transition-state theory on HSE06-D3(BJ)//r2SCAN+rVV10 predicts that the reaction O-H* + SiH2Me2 → O-SiHMe2* + H2 (first ligand exchange) on SiO2 (amorphous, OH coverage 4.1 nm⁻²) (lateral cell size 1.45 nm²) (remark: r2SCAN+rVV10 missed its lab check on barriers; one patch of a glass that a learned potential made) has a log10(k/s⁻¹) from the adsorbed state at 300 °C of -1.5 and a log10(k/s⁻¹) from the adsorbed state at 400 °C of 0.5.
transition-state theory on rev-vdW-DF2//r2SCAN+rVV10 gives the reaction SiH2Cl2(g) → SiH2Cl* + Cl* (dissociative adsorption) at the two atoms of one dimer (bare Si and bare Si) on Si0.75Ge0.25(001)-(2×1) with H background coverage around the reaction site (lateral cell area of 2.41 nm²) (remark: r2SCAN+rVV10 missed its lab check on barriers; one random arrangement of the alloy) a log10(k/s⁻¹) from the adsorbed state at 800 °C of 11.3 and a log10(k/s⁻¹) from the adsorbed state at 1000 °C of 11.4.